DFT results

We ran DFT (r2SCAN) on the (11-21) facet of trigonal Pt3Au3Zn2Al4 (space group #164) and found that its surface energy σ is 1.04 J m⁻².
When the (11-20) facet of hexagonal La5CSb3 (space group #193) is calculated with DFT (r2SCAN), the surface energy σ is 0.82 J m⁻².
When the (211) surface of FeB-type MnB (space group Pnma) is calculated with DFT (r2SCAN), the surface energy σ is 2.68 J m⁻².
We ran DFT (r2SCAN) on the (001) surface of PdBi (space group Cmc21) and found that its surface energy σ is 0.48 J m⁻².